HSE06 on r²SCAN geometries gives an O atom (bonded to 2 In and 1 Ga; 3.30 Å from the defect) at an O vacancy with one H 4.1 Å away (charge -1; as H on metal; the missing O was bonded to 2 Ga and 1 Zn; the metals nearest to the vacant site are In at 2.0 Å, In at 2.1 Å, In at 2.4 Å, Ga at 2.8 Å and Ga at 3.5 Å) in amorphous form of InGaZnO₄ (remark: such values missed their lab check; a learned potential made the glass; it may ionize in a larger cell; metals trap two of the electrons, and in HSE06 such forms are almost never as stable as charge +1) a ¹⁷O C_Q of 5.55 MHz.

HSE06 on r²SCAN geometries predicts that an O atom (bonded to 1 In and 3 Zn; 3.63 Å from the defect) at interstitial H (charge +1; as a hydroxyl; nearest metals Zn at 2.5 Å, In at 2.6 Å, In at 2.7 Å, Zn at 2.9 Å and In at 3.1 Å) in amorphous mixed oxide of indium, gallium and zinc in the atomic proportions 2:1:2 (remark: such values missed their lab check; a learned potential made the glass) has a ¹⁷O C_Q of -3.79 MHz.